We ran PBEsol on In3BP4 (P-43m, no. 215) and found that its crystal density is 4.697 g/cm³, its average nearest-neighbor distance is 2.229 Å, its a is 5.533 Å and its ⟨dNN⟩ (B site, 4-fold coordination) is 2.046 Å.

When In6PAs5 (P3m1, no. 156) is calculated with B3LYP, the computed smallest valence-to-conduction band gap at the same k-point is 0.750 eV.